Computed values

r2SCAN-D4//ωB97X-D3(BJ) gives the gas-phase dissociative ionization e⁻ + Ir(Me-amd)2 → Ir(Me-amd) + Me-amd⁺ (rearranged) + 2 e⁻ (Me-amd: N,N'-dimethylacetamidinato) (remark: not checked against measurements) a 0 K thermochemical limit for the reaction of 13.28 eV.

ωB97M-V//ωB97X-D3(BJ) gives the gas-phase dissociative electron attachment e⁻ + InF3(NHMe2) → InF3⁻ + HNMe2 (remark: not checked against measurements) a 0 K thermochemical limit for the reaction of -0.81 eV.

ωB97M-V//ωB97X-D3(BJ) gives the gas-phase dissociative ionization e⁻ + RhCp(CO)(PH3) → RhCp(CO)⁺ + PH3 + 2 e⁻ (remark: not checked against measurements) a 0 K thermochemical limit for the reaction of 8.64 eV.

PBE0-D3(BJ)//ωB97X-D3(BJ) predicts that the gas-phase electron-impact dissociative ionization e + FCO → CO⁺ + F + 2e (remark: not checked against measurements) has a 0 K thermochemical limit for the reaction of 15.78 eV.

PBE0-D3(BJ)//ωB97X-D3(BJ) predicts that the gas-phase dissociative electron attachment e⁻ + RuI(CO)2 → Ru(CO)2 + I⁻ (remark: not checked against measurements) has a 0 K thermochemical limit for the reaction of -0.04 eV.

ωB97M-V//ωB97X-D3(BJ) predicts that dissociative electron capture by gaseous SnH2I to give SnHI + H⁻ (remark: not checked against measurements) has a 0 K thermochemical limit for the reaction of 0.88 eV.

B2GP-PLYP-D3(BJ)//ωB97X-D3(BJ) predicts that the gas-phase dissociative electron attachment e⁻ + RuCp(allyl)(CO) → Ru(allyl)(CO) + Cp⁻ (remark: not checked against measurements) has a 0 K thermochemical limit for the reaction of 2.85 eV.

PBE0-D3(BJ)//ωB97X-D3(BJ) predicts that the gas-phase dissociative ionization e⁻ + TaCl2(OMe) → TaCl2⁺ + OCH3 + 2 e⁻ (remark: not checked against measurements) has a 0 K thermochemical limit for the reaction of 12.58 eV.